Computed values

- Co on W's site beside an adatom of H in free-standing monolayer 2H-WSe2: r²SCAN+rVV10 (remark: such values missed their lab check) ε(+1/0) − Ev 0.18 eV, Ec − ε(+1/0) 1.52 eV, vacuum-aligned ε(+1/0) -5.17 eV, ε(0/-1) − Ev 1.16 eV, Ec − ε(0/-1) 0.54 eV, vacuum-aligned ε(0/-1) -4.18 eV
- cubic O3SrTi in Pm-3m, point defect Pd(Sr): DD-RSH-CAM (remark: less sure for a partly filled d or f shell) ε(0/-1) − Ev 3.00 eV, Ec − ε(0/-1) 1.27 eV, ε(-1/-2) − Ev 3.77 eV, Ec − ε(-1/-2) 0.50 eV